AlZn3Ag12 (P4/mmm), neutral aluminum-on-silver antisite (site 5 of 5), 32 atoms per supercell / DFT (PBEsol) / N(E) within ~0.4 eV of E_F 0.275 states/eV per atom
WNbS3Se (P3m1) / r2SCAN+D3(BJ) / N(E) within ~0.4 eV of E_F 0.369 states/eV per atom
Si11C (P-4m2), neutral carbon interstitial, 48 atoms per supercell / GFN1-xTB (tight binding) / N(E) within ~0.4 eV of E_F 0.102 states/eV per atom
Cu5Rh3 (R-3m), neutral vacancy on the copper sublattice (site 3 of 3), 32 atoms per supercell / r2SCAN meta-GGA / N(E) within ~0.4 eV of E_F 0.912 states/eV per atom
Co8MoNb3 (P3m1), neutral nitrogen at an interstitial site, 36 atoms per supercell / r2SCAN+rVV10 / N(E) within ~0.4 eV of E_F 1.060 states/eV per atom / electron spin polarization in an energy window around E_F -23.33 % / total spin moment m_s of the cell 42.29 μB / highest spin magnetic moment among all atomic sites 1.863 μB
Ga3In3P4Sb2 (P1), neutral antimony-on-gallium antisite (next to 1 In, 1 P and 2 Sb), 36 atoms per supercell / r2SCAN meta-GGA / N(E) within ~0.4 eV of E_F 0.062 states/eV per atom
BiSn5Cu5Au (P1), neutral vacancy on the copper sublattice (site 3 of 5), 24 atoms per supercell / DFT (PBEsol) / N(E) within ~0.4 eV of E_F 0.386 states/eV per atom
Ca3PdAg2 (P4/mmm), neutral Ca vacancy (14-fold site), 24-atom cell / DFT (PBEsol) (remark: doubtful) / N(E) within ~0.4 eV of E_F 0.498 states/eV per atom
Mo5V3 (P4/mmm), titanium incorporated on the vanadium sublattice (site 2 of 2), 8.33% Ti doping / mBEEF / N(E) within ~0.4 eV of E_F 0.652 states/eV per atom
Ta3InB2 (P63/mmc), Mo substituting for Ta (3-fold site), 1 in 18 / DFT (PBEsol) / N(E) within ~0.4 eV of E_F 0.304 states/eV per atom
Rh6Ti2B (Fm-3m), neutral boron-on-rhodium antisite, 36 atoms per supercell / DFT (PBEsol) / N(E) within ~0.4 eV of E_F 0.519 states/eV per atom
Ni4La2MgGe3 (P-4m2), neutral nickel-on-lanthanum antisite, 30 atoms per supercell / DFT (PBEsol) / N(E) within ~0.4 eV of E_F 0.694 states/eV per atom
Nb3Ti (Fm-3m), neutral vacancy on the niobium sublattice (next to 8 Nb), 32 atoms per supercell / HSE03 / N(E) within ~0.4 eV of E_F 1.157 states/eV per atom
Hf3Te2 (I4/mmm), boron incorporated on the tellurium sublattice, 25% B doping / DFT-LDA / N(E) within ~0.4 eV of E_F 0.602 states/eV per atom
CoSr2O2Cl2 (I4/mmm) / WC / N(E) within ~0.4 eV of E_F 0.439 states/eV per atom / electron spin polarization in an energy window around E_F -81.44 % / highest spin magnetic moment among all atomic sites 2.154 μB
Ir5La2B4 (Fmmm), silver incorporated on the iridium sublattice (site 2 of 3), 1 out of 15 / optB88-vdW / N(E) within ~0.4 eV of E_F 0.366 states/eV per atom